1. WReS4 (No. 164): PET-OMAD-S (machine-learned potential) (remark: doubtful: it includes the strain energy of another functional's geometry) formation energy per atom -0.63 eV/atom